| Crystal | Case | Theory | Remark | Result |
|---|---|---|---|---|
| amorphous indium gallium zinc oxide with an atomic ratio of In:Ga:Zn = 5:1:3 | O atom (bonded to 3 In and 1 Zn; 3.17 Å from the defect) at an O vacancy holding two H (charge +2; as one H on metal and a hydroxyl; the missing O was bonded to 3 In and 1 Zn; nearest metals In at 2.0 Å, In at 2.5 Å, In at 2.6 Å, Zn at 2.6 Å and In at 3.6 Å) | LAK on r²SCAN geometries | such values missed their lab check; a learned potential made the glass | ¹⁷O quadrupole coupling constant (C_Q) 2.00 MHz |
| amorphous indium gallium zinc oxide with an atomic ratio of In:Ga:Zn = 1:2:1 | O atom (bonded to 3 Ga; 2.84 Å from the defect) at an O vacancy (charge 0; the missing O was bonded to 2 Ga and 1 Zn; nearest metals Zn at 1.6 Å, Ga at 1.6 Å, Ga at 1.6 Å, Ga at 3.1 Å and Ga at 3.3 Å) | r2SCAN meta-GGA | such values missed their lab check; a learned potential made the glass | ¹⁷O quadrupole coupling constant (C_Q) -3.65 MHz; electric field gradient asymmetry parameter 0.89 |
| amorphous indium gallium zinc oxide with an atomic ratio of In:Ga:Zn = 4:1:1 | O atom (bonded to 2 In and 1 Ga; 2.79 Å from the defect) at an O vacancy (charge 0; the missing O was bonded to 2 In and 1 Ga; nearest metals In at 1.6 Å, In at 1.8 Å, Ga at 2.8 Å, In at 3.2 Å and In at 3.9 Å) | LAK on r²SCAN geometries | such values missed their lab check; a learned potential made the glass; includes a lasting rearrangement of the glass | ¹⁷O quadrupole coupling constant (C_Q) -4.00 MHz |
| low-density a-InGaZnO₄ (ρ = 5.53 g/cm³) | O atom (bonded to 2 In and 1 Ga; 3.21 Å from the defect) at an O vacancy (charge 0; the missing O was bonded to 3 In and 1 Ga; nearest metals In at 1.7 Å, Ga at 1.8 Å, In at 2.4 Å, In at 2.6 Å and Zn at 3.3 Å) | HSE06 on r²SCAN geometries | such values missed their lab check; a learned potential made the glass; the sign means little, as η is near 1 | ¹⁷O quadrupole coupling constant (C_Q) 4.33 MHz |
| amorphous In-Ga mixed oxide with a molar In-to-Ga ratio of 3:1 | O atom (bonded to 3 In and 1 Ga at 1.85 to 2.57 Å), defect-free, melt-quenched sample 4 | HSE06 on r²SCAN geometries | such values missed their lab check; a learned potential made the glass | ¹⁷O quadrupole coupling constant (C_Q) 2.67 MHz |
| amorphous indium gallium zinc oxide with an atomic ratio of In:Ga:Zn = 1:4:1 | O atom (bonded to 1 In and 2 Ga at 1.90 to 2.14 Å), defect-free, melt-quenched sample 2 | r2SCAN meta-GGA | such values missed their lab check; a learned potential made the glass | ¹⁷O quadrupole coupling constant (C_Q) 3.48 MHz; electric field gradient asymmetry parameter 0.60 |
| amorphous In-Ga oxide (In:Ga = 1:1) | O atom (bonded to 4 In; to 3 In without the defect; 2.98 Å from the defect) at an O vacancy holding one H (charge +1; as H on metal; the missing O was bonded to 1 In and 2 Ga; nearest metals Ga at 1.7 Å, In at 2.2 Å, Ga at 2.8 Å, In at 3.4 Å and Ga at 3.6 Å) | r2SCAN meta-GGA | such values missed their lab check; a learned potential made the glass; includes a lasting rearrangement of the glass | ¹⁷O quadrupole coupling constant (C_Q) -3.65 MHz; electric field gradient asymmetry parameter 0.71 |
| amorphous indium gallium zinc oxide with an atomic ratio of In:Ga:Zn = 5:1:6 | O atom (bonded to 1 In and 3 Zn; 3.11 Å from the defect) at an O vacancy holding one H (charge -1; as H on metal; the missing O was bonded to 1 In, 1 Ga and 2 Zn; nearest metals Zn at 2.0 Å, In at 2.1 Å, Zn at 2.3 Å, Ga at 2.4 Å and Zn at 2.9 Å) | LAK on r²SCAN geometries | such values missed their lab check; a learned potential made the glass; it may ionize in a larger cell; metals trap two of the electrons, and in HSE06 such forms are almost never as stable as charge +1 | ¹⁷O quadrupole coupling constant (C_Q) 2.10 MHz |
| amorphous indium gallium zinc oxide with an atomic ratio of In:Ga:Zn = 2:1:1 | O atom (bonded to 2 In and 2 Ga; to 1 In and 2 Ga without the defect; 2.87 Å from the defect) at an O vacancy (charge +2; the missing O was bonded to 2 In and 1 Ga; nearest metals In at 2.3 Å, Ga at 2.4 Å, In at 2.4 Å, In at 2.7 Å and Ga at 3.5 Å) | r2SCAN meta-GGA | such values missed their lab check; a learned potential made the glass; includes a lasting rearrangement of the glass | ¹⁷O quadrupole coupling constant (C_Q) -2.35 MHz; electric field gradient asymmetry parameter 0.32 |
| amorphous Ga-Zn oxide (Ga:Zn = 2:1) | O atom (bonded to 2 Ga and 1 Zn; 2.90 Å from the defect) at an O vacancy (charge 0; the missing O was bonded to 3 Ga; nearest metals Ga at 1.4 Å, Ga at 1.6 Å, Ga at 2.3 Å, Zn at 3.2 Å and Ga at 3.3 Å) | r2SCAN meta-GGA | such values missed their lab check; a learned potential made the glass | ¹⁷O quadrupole coupling constant (C_Q) 5.82 MHz; electric field gradient asymmetry parameter 0.26 |
| amorphous indium gallium zinc oxide with an atomic ratio of In:Ga:Zn = 2:3:1 | O atom (bonded to 1 In, 2 Ga and 1 Zn; to 1 In and 2 Ga without the defect; 2.78 Å from the defect) at an O vacancy (charge 0; the missing O was bonded to 2 In, 1 Ga and 1 Zn; nearest metals Ga at 1.6 Å, In at 1.7 Å, Zn at 2.1 Å, In at 2.5 Å and In at 3.5 Å) | r2SCAN meta-GGA | such values missed their lab check; a learned potential made the glass | ¹⁷O quadrupole coupling constant (C_Q) 3.41 MHz; electric field gradient asymmetry parameter 0.66 |
| amorphous Ga-Zn mixed oxide with a molar Ga-to-Zn ratio of 1:5 | O atom (bonded to 4 Zn; 3.15 Å from the defect) at an O vacancy (charge +2; the missing O was bonded to 1 Ga and 2 Zn; nearest metals Zn at 2.0 Å, Ga at 2.0 Å, Zn at 2.5 Å, Zn at 3.2 Å and Ga at 3.2 Å) | HSE06 on r²SCAN geometries | such values missed their lab check; a learned potential made the glass; the sign means little, as η is near 1 | ¹⁷O quadrupole coupling constant (C_Q) 1.21 MHz |
| amorphous indium gallium zinc oxide with an atomic ratio of In:Ga:Zn = 10:1:1 | O atom (bonded to 3 In and 1 Zn; 3.89 Å from the defect) at an O vacancy (charge +2; the missing O was bonded to 3 In and 1 Zn; nearest metals In at 2.5 Å, In at 2.5 Å, In at 2.6 Å, Zn at 2.7 Å and In at 3.3 Å) | r2SCAN meta-GGA | such values missed their lab check; a learned potential made the glass | ¹⁷O quadrupole coupling constant (C_Q) 1.73 MHz; electric field gradient asymmetry parameter 0.45 |
| amorphous In-Zn mixed oxide with a molar In-to-Zn ratio of 5:1 | O atom (bonded to 3 In; 3.39 Å from the defect) at interstitial H (charge -1; as a hydroxyl; nearest metals Zn at 2.1 Å, In at 2.5 Å, In at 2.5 Å, In at 2.6 Å and In at 3.2 Å) | r2SCAN meta-GGA | such values missed their lab check; a learned potential made the glass; it may ionize in a larger cell; metals trap two of the electrons, and in HSE06 such forms are almost never as stable as charge +1 | ¹⁷O quadrupole coupling constant (C_Q) 3.03 MHz; electric field gradient asymmetry parameter 0.60 |
| amorphous In-Zn mixed oxide with a molar In-to-Zn ratio of 1:1 | O atom (bonded to 4 Zn; 3.12 Å from the defect) at interstitial H (charge -1; as a hydroxyl; nearest metals Zn at 2.2 Å, Zn at 2.4 Å, In at 2.6 Å, In at 2.6 Å and In at 2.7 Å) | r2SCAN meta-GGA | such values missed their lab check; a learned potential made the glass; metals trap two of the electrons, and in HSE06 such forms are almost never as stable as charge +1; includes a lasting rearrangement of the glass | ¹⁷O quadrupole coupling constant (C_Q) -2.65 MHz; electric field gradient asymmetry parameter 0.82 |
| amorphous indium gallium zinc oxide with an atomic ratio of In:Ga:Zn = 1:3:2 | O atom (bonded to 1 In and 2 Ga; 2.35 Å from the defect) at interstitial H (charge +1; as a hydroxyl; nearest metals Ga at 2.3 Å, Zn at 2.7 Å, In at 2.7 Å, Ga at 2.9 Å and In at 2.9 Å) | r2SCAN meta-GGA | such values missed their lab check; a learned potential made the glass | ¹⁷O quadrupole coupling constant (C_Q) 4.96 MHz; electric field gradient asymmetry parameter 0.08 |